amorphous SiO$_{2}$ with 4.1 OH groups/nm², C atom (in a molecule with no bond to the surface; bonded to H, 2 C and Hf; one of 10 alike) of intact adsorbed HfCp2Me2, 0.69 nm⁻² coverage
functional: PBEsol ΔSCF on r²SCAN+rVV10 geometries
remark: not checked against measurements; one small patch, and a learned potential made the glass; the surface is metastable, as it has a lower form
core-level C 1s binding-energy shift (relative to C bonded to H, 2 C and Hf in gaseous HfCp2Me2): -0.41 eV